Simulation summary

| Formula | Symmetry | System | Method | Remark | Result |
|---|---|---|---|---|---|
| Mo8ZrHf3 | R3m | +0.8% biaxial strain in the (0001) plane | PET-OMAD-S (machine-learned potential) | - | volume per atom 17.7 Å³ per atom |
| TiSiC2 | P3m1 | on the lattice of HfSiC2 | PBE | without LO-TO splitting | highest Γ-point phonon frequency 702 cm-1 |